An O atom (neighbours Ga at 1.79 Å (which has 4 O), Zn at 1.93 Å (4 O), Zn at 1.99 Å (4 O); 2.6 Å from the defect) at interstitial H (charge -1; as H on metal; nearest metals Ga at 1.6 Å, Ga at 2.0 Å, In at 2.6 Å, Zn at 3.5 Å and Zn at 3.5 Å) in a-InGaZnO4 obtained at a quenching rate of 270 K ps⁻¹ was studied in DFT (r2SCAN) (remark: such values missed their lab check; a learned potential made the glass; usually not the lowest form at this charge), where its quadrupole coupling C_Q of ¹⁷O equals 4.85 MHz and its field-gradient asymmetry η equals 0.69.